Calculated properties

According to PBEsol ΔSCF on r2SCAN+rVV10 geometries, a surface O atom (bonded to Si, and to Hf of the adsorbate; 0.1 Å above the adsorbate-free surface's top heavy atom) beside reacted Hf(NEtMe)4 (turned into C12H34HfN4 (with H2 from the slab, on O)) on low-cristobalite SiO2 (101) facet terminated by single silanols at 4.9/nm² (coverage 0.61 per nm²) (remark: its lab check passed, but had no case like this; other products may be lower) has an E_B(O 1s) (adsorbate-free surface E_vac = 0, calibrated to one experimental line) of 536.99 eV and a XPS chemical shift of O 1s from the substrate component of -0.95 eV. At the HSE06 ΔSCF on r2SCAN+rVV10 geometries level, a surface O atom (bonded to 2 Hf, and to Hf of the adsorbate; level with the adsorbate-free surface's top heavy atom) beside the adsorbed product of the step Hf(NMe2)4 → Hf(NMe2)3* + NMe2* on bare monoclinic-phase HfO2 (-111) substrate (coverage 0.76 per nm²) (remark: its lab check passed, but had no case like this; the product may have lower forms) shows an E_B(O 1s) (adsorbate-free surface E_vac = 0, calibrated to one experimental line) of 535.32 eV and a XPS chemical shift of O 1s from the substrate component of -0.17 eV.